RbBe4As3 (P4/mmm) | evGW@r2SCAN | theoretical direct band gap: 1.683 eV
PdPtIn2 (Immm) | HSE | D(E) averaged from about 0.4 eV below to about 0.4 eV above E<sub>F</sub>: 0.268 states/eV per atom